bare tungsten(110), reaction Mo(MeCp)(CO)2(NO) → Mo(MeCp)(CO)(NO)* + CO* (Mo(MeCp)(CO)2(NO) = dicarbonyl(methylcyclopentadienyl)(nitrosyl)molybdenum) at a full inhibitor layer of butanethiol (bound by BuSH → C4H9* + S* + ½ H2; 2.7 per nm²), A = 1.48 nm² per cell
functional: r2SCAN+rVV10
remark: not checked against measurements; the inhibitors move aside, over an unknown barrier; the top may be a constrained point on the way into the layer
TS energy relative to separated reactants: 0.21 eV
transition-state energy difference between the inhibited and uninhibited surfaces (inhibited − uninhibited, each at its best site): 6.82 eV

rearranged configuration of the OH-covered amorphous InGaZnO₄ surface after exchange of 5.2 OH groups per nm² for F, removal of one surface atom as ZnF2(g), surface area of 1.16 nm² per cell
functional: r2SCAN+rVV10
remark: not checked against measurements; an upper bound; one patch of a glass that a learned potential made
lowest removal energy found among the sites, with any ligands supplied by the surface: 4.74 eV